| Compound | Space group | Case | Functional | Remark | Result |
|---|---|---|---|---|---|
| antiperovskite La₃InC | - | - | r2SCAN meta-GGA | - | net magnetic moment μ 0.00 μ_B/atom |
| orthorhombic GdSbTe₃ | Pnma, #62 | - | r²SCAN+rVV10 | the magnetic order is undecided | largest site-resolved magnetic moment 7.04 Bohr magnetons; magnetization 0.00 T; energy of the lowest non-ferromagnetic order relative to the ferromagnetic state -1 meV per magnetic atom |
| triclinic Ni₆O₇ | P1̄, #2 | - | r²SCAN+U | - | mean free path at which the normalized cumulative κph reaches 0.5 at 300 K in r²SCAN+U BTE calculations 48.3 nm; r2SCAN+U BTE 4ph share of heat-carrying phonon scattering at T = 300 K 3.2 % |
| kesterite-type CZTSe | - | - | HSE06 hybrid DFT | - | smallest vertical energy difference, up to 5 eV, between the electron band and the next band near the conduction band edge in HSE06 1.75 eV |
| Li2ZnGeSe4 | Pc | - | r2SCAN meta-GGA | - | formation energy -0.91 eV per atom |
| rhombohedral Ir₃Au₂ | R3̄m, #166 | - | r2SCAN meta-GGA | - | spin polarization of the current (negative for minority spin) 9 %; ωp,min over all directions 5.43 eV; largest principal value of the plasma frequency tensor 6.76 eV; product of bulk resistivity and electron mean free path 7.3 10⁻¹⁶ Ω m²; product of bulk resistivity and mean free path along the most favourable axis 6.6 10⁻¹⁶ Ω m²; resistivity times electron mean free path along the axis where the product is largest 9.1 10⁻¹⁶ Ω m² |
| orthorhombic MgAl₂O₄ (magnesium aluminate) | Imma, #74 | - | r2SCAN meta-GGA | - | net magnetic moment μ 0.00 μ_B/atom |
| tetragonal Ag₂BeSnS₄ | I4̄2m, #121 | - | r2SCAN meta-GGA | - | calculated minimum direct energy gap 0.79 eV |
| Tb2H4Se | R-3m | - | a thermal average over PBEsol's bands (fitted to HSE06's) | - | m*_cond (electrons, HSE06 bands) 0.502 m_e |
| Mg3ZnTe4 | I-42m | temperature: 600, bands: hse06, carriers: electrons, doping: 19 | strained cells' stresses (r²SCAN+rVV10) | - | longitudinal elastic constant supplied to AMSET 62 GPa |
| B19 AuCd | Pmma, #51 | - | r2SCAN meta-GGA | - | compression modulus 104 GPa |
| tetragonal AgHg₂AlSe₄ | I4̄, #82 | - | HSE06 hybrid DFT | - | calculated minimum direct energy gap 0.89 eV; crystal density 6.54 g/cm³; energy above the lowest-energy combination of other phases 12 meV per atom |